Computed values

| Compound | Symmetry | Method | Width of the photon-energy interval showing hyperbolic behaviour [eV] | Chroma C* | Lightness index L* | a* (+ red, − green) | Colour coordinate b* | Minimum principal-axis plasma energy ħω_p,min [eV] |
|---|---|---|---|---|---|---|---|---|
| Pd2HfIn | Fm-3m | r²SCAN | 0.00 | 14 | 65 | 13 | -2 | 4.59 |
| TaNbS4 | P-3m1 | r²SCAN | 0.42 | 24 | 68 | 0.00 | 24 | 1.48 |
| ScRuP | P-62m | r²SCAN | 1.14 | 0.00 | 74 | 0.00 | 0.00 | 1.52 |
| KCdSn | P6_3/mmc | r2SCAN+rVV10 | 0.68 | 9 | 68 | -8 | -4 | 2.91 |
| Pt3Al | Pm-3m | r²SCAN | 0.00 | 4 | 83 | 1 | -4 | 4.75 |
| MgHgIn | I4mm | r²SCAN | 0.00 | 2 | 96 | 0.00 | 2 | 7.12 |
| HfBF | P-3m1 | r2SCAN+rVV10 | 0.87 | 20 | 65 | 19 | 5 | 0.09 |
| D022 titanium trialuminide | I4/mmm | r²SCAN | 0.00 | 6 | 79 | -5 | 2 | 4.14 |
| Sr2In5Al | P4/mmm | r²SCAN | 0.00 | 1 | 93 | 0.00 | 1 | 6.22 |
| CaMgCd | P4/nmm | r²SCAN | 0.00 | 12 | 90 | -2 | 12 | 3.87 |
| Y4Pt3 | P4/mmm | r²SCAN | 0.00 | 17 | 78 | 4 | 16 | 4.13 |
| MgHg5Zn2 | Amm2 | r²SCAN | 0.00 | 2 | 93 | -1 | 1 | 6.07 |
| LuRh6SiAs3 | P-6m2 | r²SCAN | 0.00 | 0.00 | 77 | 0.00 | 0.00 | 2.90 |
| K5Li4Au | P-3m1 | r²SCAN | 0.00 | 6 | 90 | 2 | -6 | 3.32 |
| TiPd8 | I4/mmm | r²SCAN | 0.00 | 2 | 85 | 0.00 | -2 | 4.83 |
| Sr2PtAgP2 | Pmma | r2SCAN+rVV10 | 0.42 | 7 | 70 | 1 | 7 | 0.54 |
| In3Te | Pm-3m | r2SCAN+rVV10 | 0.00 | 3 | 83 | 3 | 0.00 | 5.48 |
| Pt2PbSb | P-6m2 | r²SCAN | 0.00 | 7 | 85 | 2 | 6 | 5.36 |
| BaNi2P2 | I4/mmm | r2SCAN+rVV10 | 0.00 | 7 | 63 | 7 | -1 | 3.32 |
| AcSbO | P4/nmm | r2SCAN+rVV10 | 2.22 | 18 | 78 | 7 | 16 | 0.69 |
| Sc2H3Cl2 | R-3m | r2SCAN+rVV10 | 0.47 | 1 | 53 | 1 | 0.00 | 0.57 |
| BaMgSnBi | I4/mmm | r2SCAN+rVV10 | 0.98 | 8 | 63 | 0.00 | -8 | 0.30 |
| Ba2PdSiC6 | P-6m2 | r²SCAN | 0.10 | 10 | 73 | 7 | 7 | 1.32 |
| CaPtIn2 | Cmcm | r²SCAN | 0.00 | 6 | 76 | 4 | -4 | 3.92 |